{"compound": "VCr3Si4 (vanadium chromium silicide)", "space_group": "R3, #146", "method": "PET-OMat-S (machine-learned potential)", "wavenumber of the lowest-lying optical phonon at the Brillouin zone centre (negative if imaginary) [1/cm]": 173.0}